Calculated properties

crystal, symmetry, case, theory, result, measured
NaLa(O2)2, "I-42d, tetragonal", -, r²SCAN, mass density 4.14 g/cc; E_compound − E_competing phases 106 meV/atom; energy of cohesion 4.62 eV/atom, -
NaOH·2H2O, Cm, -, r²SCAN+rVV10, mass density 1.56 g/cc; E_compound − E_competing phases 21 meV/atom; energy of cohesion 3.58 eV/atom, -
FeRhO3, "R3m, rhombohedral", -, r²SCAN+U, mass density 6.39 g/cc; E_compound − E_competing phases 29 meV/atom, -
Rb3MoBr6, "R-3c, rhombohedral", -, r²SCAN+rVV10, mass density 3.89 g/cc; E_compound − E_competing phases 13 meV/atom; energy of cohesion 3.26 eV/atom, -
ScMn6Ge4Sb2, "P6/mmm, hexagonal", -, r²SCAN, mass density 7.21 g/cc; E_compound − E_competing phases 157 meV/atom; energy of cohesion 3.56 eV/atom; DOS at E_F 0.58 per eV per atom, -
TiCoSi, "Pnma, orthorhombic", without spin polarization, r²SCAN, mass density 5.84 g/cc; energy of cohesion 5.45 eV/atom; DOS at E_F 0.78 per eV per atom, -
Pu3PbB, "Pm-3m, cubic", -, r²SCAN, mass density 12.67 g/cc; E_compound − E_competing phases 205 meV/atom; energy of cohesion 4.04 eV/atom; DOS at E_F 1.79 per eV per atom, -
SnNb2O6 (tin niobate), "C2/c, monoclinic", -, PBE, mass density 5.50 g/cc; E_compound − E_competing phases -18 meV/atom; energy of cohesion 6.36 eV/atom, -
ZrRhSn, "Pnma, orthorhombic", -, r²SCAN, mass density 8.95 g/cc; E_compound − E_competing phases 83 meV/atom; energy of cohesion 5.55 eV/atom; DOS at E_F 0.55 per eV per atom, -
VO2F (vanadium dioxide fluoride), "P3_1, trigonal", -, r²SCAN+U, mass density 3.53 g/cc; E_compound − E_competing phases -13 meV/atom, -
CsAl2F7, R-3m, -, PBE, mass density 1.52 g/cc; E_compound − E_competing phases 95 meV/atom; energy of cohesion 4.89 eV/atom, -
yellow thallous iodide, -, -, r²SCAN+rVV10, mass density 7.20 g/cc; E_compound − E_competing phases -326 meV/atom; energy of cohesion 2.63 eV/atom, "density = 7.1 g/cm³ (298 K), cohesive energy = 425 kJ/mol, or 2.2 eV per atom (heats of formation)"
NaCoCrF6, "R3, rhombohedral", -, r²SCAN+U, mass density 3.64 g/cc, -
Zr3Ru3P2S, "P-62m, hexagonal", -, PBE, mass density 8.07 g/cc; E_compound − E_competing phases 106 meV/atom; energy of cohesion 6.46 eV/atom; DOS at E_F 0.41 per eV per atom, -
Cs2Te3, Cmc21, -, r²SCAN+rVV10, mass density 4.83 g/cc; E_compound − E_competing phases -15 meV/atom; energy of cohesion 2.74 eV/atom, -
TaVO4, "I4_1md, tetragonal", -, r²SCAN+U, mass density 7.38 g/cc; E_compound − E_competing phases -49 meV/atom, -
TaNbOs, "Amm2, orthorhombic", -, r²SCAN, mass density 15.32 g/cc; E_compound − E_competing phases 55 meV/atom; energy of cohesion 7.81 eV/atom; DOS at E_F 0.65 per eV per atom, -
CdIn2Se4 (cadmium indium selenide), "P-42m, tetragonal", -, r²SCAN+rVV10, mass density 5.46 g/cc; E_compound − E_competing phases -21 meV/atom; energy of cohesion 3.20 eV/atom, "density = 5.54 g/cm³ (direct experimental density, not x-ray)"
CuFeSeS, I-4m2, -, r²SCAN, mass density 4.72 g/cc; E_compound − E_competing phases 18 meV/atom; energy of cohesion 3.96 eV/atom, -
Rb2OsTaO6, Fm-3m, -, r²SCAN, mass density 8.36 g/cc; energy of cohesion 5.55 eV/atom, -
Ba2Co2O5, "C2, monoclinic", -, r²SCAN+U, mass density 5.55 g/cc; E_compound − E_competing phases 10 meV/atom, -
ScPaF8, "P4/mcc, tetragonal", -, r²SCAN+rVV10, mass density 5.97 g/cc; E_compound − E_competing phases -8 meV/atom; energy of cohesion 5.93 eV/atom, -
Zr2TiI6, P21/m, -, r²SCAN+rVV10, mass density 5.68 g/cc; E_compound − E_competing phases 26 meV/atom; energy of cohesion 3.82 eV/atom, -
CdP2O6, P212121, -, r²SCAN, mass density 3.83 g/cc; E_compound − E_competing phases 19 meV/atom; energy of cohesion 4.92 eV/atom, "density = 3.88 g/cm³ (orthorhombic, X-ray diffraction)"
CsLi5Te2Cl2, "C222, orthorhombic", -, PBE, mass density 3.10 g/cc; E_compound − E_competing phases 61 meV/atom; energy of cohesion 2.99 eV/atom, -
SiH3Cl, Cmc21, -, r²SCAN+D4, mass density 1.38 g/cc; E_compound − E_competing phases -7 meV/atom, -
OsSb2, Pa-3, -, PBE, mass density 10.46 g/cc; energy of cohesion 4.30 eV/atom; DOS at E_F 1.10 per eV per atom, "OsSb2 (loellingite, Pnnm): density = 11.31 g/cm³"
ScCo3C, P63/mmc, -, r²SCAN, mass density 6.96 g/cc; E_compound − E_competing phases 185 meV/atom; energy of cohesion 5.23 eV/atom; DOS at E_F 0.30 per eV per atom, -
rock-salt barium monotelluride, "Fm-3m, cubic", -, r²SCAN+rVV10, mass density 5.10 g/cc; energy of cohesion 4.48 eV/atom, "density = 5.13 g/cm³ (298 K), cohesive energy = 707 kJ/mol (heats of formation)"
AlSe (aluminium monoselenide), "P6_3/mmc, hexagonal", -, r²SCAN+rVV10, mass density 3.51 g/cc; energy of cohesion 4.04 eV/atom, -
K2OsO4 (potassium osmate(VI)), "P-62m, hexagonal", -, r²SCAN, mass density 4.96 g/cc; energy of cohesion 4.59 eV/atom, -
SrCa2Br6, "Pbca, orthorhombic", -, r²SCAN+rVV10, mass density 3.93 g/cc; E_compound − E_competing phases 15 meV/atom; energy of cohesion 4.01 eV/atom; DOS at E_F 0.00 per eV per atom, -